Computed values

DFT-r2SCAN run on tetragonal Sc4FeAl3 (P4/mmm), +0.8% biaxial strain in the (001) plane finished: density of states N(E) averaged over approximately E_F ± 0.2 eV = 0.312 states/eV per atom, mean in-plane normal stress in the tension-positive convention = 0.859 GPa
DFT-r2SCAN run on hexagonal SrAuP (P-6m2) finished: density of states N(E) averaged over approximately E_F ± 0.2 eV = 0.138 states/eV per atom
DFT-PBEsol run on monoclinic AgCuZn4 (C2/m), -4.5% biaxial strain in the (100) plane finished: density of states N(E) averaged over approximately E_F ± 0.2 eV = 0.210 states/eV per atom, strain energy = 24.70 meV per atom, mean in-plane normal stress in the tension-positive convention = -5.195 GPa
WC run on tetragonal SiPd2 (I4/mmm), +2.25% shear strain between [100] and [001] finished: density of states N(E) averaged over approximately E_F ± 0.2 eV = 0.354 states/eV per atom, strain energy = 1.609 meV per atom, tangential stress = 1.633 GPa